Computed values

As measured, ZrO2 (tetragonal, P42/nmc) has a refractive index of 2.05 (film, visible region, approximate). As measured, unstrained ZrO2 (tetragonal, P42/nmc) has an electronic permittivity of 4.9 (orientation average). According to PBEsol, tetragonal zirconia (+3.6% strain along [110], no Poisson relaxation) has a lowest zone-centre optic mode frequency (negative when imaginary) of 46.19 cm^-1, a mean electronic dielectric constant ε_∞ of 5.617 and a directionally averaged long-wavelength refractive index of 2.370. According to LDA, SiGe (space group Pmna) (-3% biaxial strain in the (001) plane) has a lowest zone-centre optic mode frequency (negative when imaginary) of 67.73 cm^-1.